Simulation summary

Task: estimate the DFT-r2SCAN result for ZrO2:Bi (12.5 cat%) in the monoclinic P21/c phase with compensating V_O on 3.12% of sites (zero stress, one Zr28Bi4O62 special quasirandom structure (SQS)).
Answer: mean static permittivity (at fixed strain) 22.5, lowest principal static permittivity (at fixed strain) 18.7, middle principal static permittivity (at fixed strain) 22.9 and highest principal static permittivity (at fixed strain) 25.8